Q: What does revPBE give for B substituting for Be in BeGeP2 (space group I-42d) (1 in 8) (remark: doubtful: it includes the strain energy of another functional's geometry)?
A: The ΔE_sub is 1.39 eV.

Task: estimate the PET-OMAD-S (machine-learned potential) result for a Nb_Ti center in Ti6Ir7Al16 (space group Fm-3m, #225) (1 of 6 replaced).
Answer: ΔE_sub 0.15 eV

Task: estimate the PET-OMAD-S (machine-learned potential) result for a Ta_Nb center in Hf2NbN3 (space group P-3m1, #164) (1 of 4 replaced).
Answer: ΔE_sub 0.14 eV

Q: What does PET-OMat-S (machine-learned potential) give for Cl substituting for Te (next to 2 Bi and 1 Sb) in a sheet of BiSbTe3 (1 in 12)?
A: The ΔE_sub is -0.78 eV.

Task: estimate the MACE-MPA-0 (machine-learned potential) result for As substituting for Sn in Nb4Co4Sn3Pb (space group P-43m) (1 in 6).
Answer: ΔE_sub -0.04 eV

Task: estimate the PET-OMat-S (machine-learned potential) result for Sc substituting for Ta in TaMo (space group Cmmm) (1 in 16).
Answer: ΔE_sub 1.09 eV

Q: What does MACE-MPA-0 (machine-learned potential) give for a Li_Zn center in Cu2ZnSnS4 (space group I-4, #82) (1 of 4 replaced)?
A: The ΔE_sub is -0.68 eV.

Task: estimate the r2SCAN meta-GGA result for Sn substituting for Al in CoNi3Al4 (space group Im-3m) (1 in 16) (remark: doubtful: it includes the strain energy of another functional's geometry).
Answer: ΔE_sub 1.87 eV

Task: estimate the MACE-MPA-0 (machine-learned potential) result for a N_O center (next to 1 Ti and 2 Zr) in ordered Zr0.5Ti0.5O2 (space group Pmc21, #26) (1 of 16 replaced) (remark: doubtful).
Answer: ΔE_sub 4.59 eV

Q: What does SCAN give for a Pt_Pd center in PdCd3 (space group Pm-3m, #221) (1 of 8 replaced) (remark: doubtful: it includes the strain energy of another functional's geometry)?
A: The ΔE_sub is 0.08 eV.

Q: What does GGA-PBE give for a P_Si center in 2H-SiC (1 of 18 replaced) (remark: doubtful: it includes the strain energy of another functional's geometry)?
A: The ΔE_sub is 2.48 eV.

Task: estimate the PET-OMat-S (machine-learned potential) result for Zn substituting for B in hexagonal Mg3BN3 (1 in 8).
Answer: ΔE_sub 3.35 eV

Task: estimate the GGA-PBEsol result for a Cd_Ag center (site 3 of 3) in Ag3Sb (space group Pmm2, #25) (1 of 24 replaced).
Answer: ΔE_sub -0.04 eV

Q: What does DFT-LDA give for an Ag_Mg center in ordered Mg0.5Cd0.5Sc2Al (space group R-3m, #166) (1 of 4 replaced)?
A: The ΔE_sub is -0.25 eV.

Task: estimate the PET-OMat-S (machine-learned potential) result for a C_N center in a sheet of ZrNBr (1 of 8 replaced).
Answer: ΔE_sub 3.54 eV

Task: estimate the r2SCAN meta-GGA result for Ti substituting for Hf in HfZrCN (space group P3m1) (1 in 9).
Answer: ΔE_sub 0.58 eV

Q: What does r2SCAN+rVV10 give for a Cd_Li center (9-fold site) in hexagonal Li3Sb (space group P63/mmc, #194) (1 of 18 replaced)?
A: The ΔE_sub is 1.52 eV.

Q: What does GGA-PBE give for In substituting for Ge in beta-Ge3N4 (space group P63/m) (1 in 12) (remark: doubtful)?
A: The ΔE_sub is 2.56 eV.

Q: What does PBE+D3(BJ) give for P substituting for S (next to 3 Mo) in TaMoS4 (space group P-6m2) (1 in 16)?
A: The ΔE_sub is 1.76 eV.

Q: What does SevenNet-l3i5 (machine-learned potential) give for a Pb_Sb center in AuSb2 (space group Pa-3, #205) (1 of 16 replaced)?
A: The ΔE_sub is -0.06 eV.

Q: What does GGA-PBE give for an O_N center (site 4 of 4) in HfTi2N3 (space group P2/m, #10) (1 of 12 replaced)?
A: The ΔE_sub is -1.46 eV.

Q: What does PBE+D3(BJ) give for a Hg_Ga center in ordered In0.75Ga0.25Se0.75S0.25 (space group P3m1, #156) (1 of 4 replaced) (remark: doubtful)?
A: The ΔE_sub is 1.14 eV.

Q: What does SevenNet-l3i5 (machine-learned potential) give for an O_P center in ordered AlP0.5As0.5 (space group P-4m2, #115) (1 of 8 replaced)?
A: The ΔE_sub is -1.28 eV.

Q: What does GGA-PBEsol give for a Si_P center in high-temperature tetragonal NbPO5 (1 of 4 replaced)?
A: The ΔE_sub is 1.00 eV.

Task: estimate the GGA-PBEsol result for a Bi_Zr center in ordered Hf0.5Zr0.5O2 (space group Cmmm, #65) (1 of 4 replaced).
Answer: ΔE_sub 7.87 eV

Task: estimate the GGA-PBE result for an I_S center in ordered LaSe0.75S0.25 (space group Pm-3m, #221) (1 of 4 replaced).
Answer: ΔE_sub 1.96 eV

Q: What does PET-MAD-S 1.6 (machine-learned potential) give for a Ge_Ga center (next to 4 Sb) in Ga2AlAsSb2 (space group P21, #4) (1 of 8 replaced)?
A: The ΔE_sub is 0.76 eV.

Q: What does r2SCAN meta-GGA give for Sb substituting for Se (site 3 of 3) in Cd2SeTe (space group P3m1) (1 in 9)?
A: The ΔE_sub is 2.13 eV.

Task: estimate the RPBE result for a Sb_W center in a sheet of WTe2 (1 of 12 replaced) (remark: doubtful: it includes the strain energy of another functional's geometry).
Answer: ΔE_sub 2.51 eV

Q: What does GGA-PBEsol give for a Si_N center (site 1 of 3) in B2NP (space group Cm, #8) (1 of 8 replaced) (remark: doubtful: it includes the strain energy of another functional's geometry)?
A: The ΔE_sub is 2.18 eV.

Q: What does DFT-LDA give for a Ta_Nb center in NbSi2 (space group P3112, #151) (1 of 9 replaced) (remark: doubtful: it includes the strain energy of another functional's geometry)?
A: The ΔE_sub is 0.22 eV.

Q: What does MACE-MPA-0 (machine-learned potential) give for a Hg_Cd center in B1 CdS (1 of 16 replaced)?
A: The ΔE_sub is 1.15 eV.